DFT results

MoRu [P-6m2], Au substituting for Ru, 1 in 18; PBE; substitution energy E_sub: 0.27 eV
ZrTi3N4 [Pm-3m], neutral Zr vacancy, 32-atom cell; PBEsol; average outward displacement of the defect's nearest neighbors: -0.030 angstrom; max. displacement of host atoms: 0.112 angstrom
Li3PS2Se2 (100) surface [P-42_1m, tetragonal], 15.4-Å-thick slab; WC; ionisation energy: 5.91 eV
YGaO3 [R32, rhombohedral], neutral point defect V_Ga, 40-atom simulation cell, with respect to the elemental phases; PBE (remark: doubtful: it includes the strain energy of another functional's geometry); formation enthalpy: 7.60 eV
Ga4Al2AsP5 [P1, triclinic]; MS2 (remark: doubtful: it includes the strain energy of another functional's geometry); formation energy from the elements: -0.50 eV per atom
RuVO3 [R3c, rhombohedral]; revPBE; largest on-site spin moment: 1.233 μB
PtNiTe2 [R3m, rhombohedral], ε_biaxial = +1.5%, strain plane (0001); rev-vdW-DF2; lattice parameter a: 3.939 angstrom; lattice constant c: 19.34 angstrom
AgCoO2 [R-3m], (11-20) surface, 8.5 Å film; PBEsol; ionisation energy: 4.50 eV